Calculated properties

Calculations on tetragonal BaMg2AuZn [I4mm] with PET-MAD-S 1.6 (machine-learned potential) yield an elastic tensor component C44 of 22.34 GPa and a ν_H of 0.331.
With DFT-HSE06, we obtain for wolframite InNbO4 a theoretical energy band gap of 4.8 eV.
Calculations on ilmenite-type CaPbO3 with SevenNet-0 (machine-learned potential) yield a Voigt–Reuss–Hill shear modulus of 40.04 GPa, a Hill-averaged Young's modulus of 105.6 GPa, an elastic tensor component C11 of 172.2 GPa, an elastic tensor component C12 of 91.43 GPa, an elastic tensor component C13 of 61.02 GPa and an elastic tensor component C33 of 126.4 GPa.
Calculations on Hf3VCN3 [I4mm] with TPSS (remark: not the ground state) yield a near-Fermi-level density of states (DOS, window half-width ≈ 0.2 eV) of 0.355 states/eV per atom, a degree of spin polarisation around E_F of 33.26 % and a largest atomic spin magnetic moment of 1.694 μB.
With DFT-r2SCAN, we obtain for tetragonal Nb2VMn3 [P4/mmm] (+3% equibiaxial strain in (110)) a minimum optical phonon frequency ω_min at the Γ point (imaginary modes negative) of 94.45 cm-1.
With DFT-r2SCAN, we obtain for cubic Ti3AlC [Pm-3m] (+1.5% strain applied along the [110] axis) a cell volume per atom of 15 A^3/atom.
With DFT-r2SCAN, we obtain for monoclinic Pb3S2Se [C2/c] (-2.4% biaxial strain in (001), no Poisson relaxation) a mean NN distance of 2.942 Å, a shortest S–X distance (X in the first shell) of 2.915 Å and a d_max from S to its first coordination shell of 2.987 Å.
Calculations on Cu2ZnIn2Se2S3 [Cm] with DFT-PBEsol yield a Voigt–Reuss–Hill shear modulus of 26.02 GPa, a Hill-averaged Young's modulus of 69.47 GPa, a highest zone-center phonon frequency of the computed cell of 326.4 cm-1, an alloy formation enthalpy from the Cm parent compounds Cu2ZnIn2S5 and Cu2ZnIn2Se5 of 3.196 meV per atom, a ν_H of 0.335 and a speed of sound (longitudinal, polycrystalline) of 4.501 km s⁻¹.
Calculations on monoclinic Ca6Al2O [C2/m] with DFT-HSE06 yield a theoretical energy band gap of 0.0 eV.
With DFT-PBEsol, we obtain for hexagonal HfZrSnC [P-6m2] a ρ(300 K) of 18 μΩ cm.
Calculations on orthorhombic SiSnO4 [Cmmm] with PET-OMat-S (machine-learned potential) yield a cell volume per atom of 10 A^3/atom.
With DFT-PBEsol, we obtain for Ag2MnPbSe4 [I-42m] (remark: doubtful: it relaxed to a cell whose proportions differ from the given one's by over 8%) a theoretical energy band gap of 0.0 eV.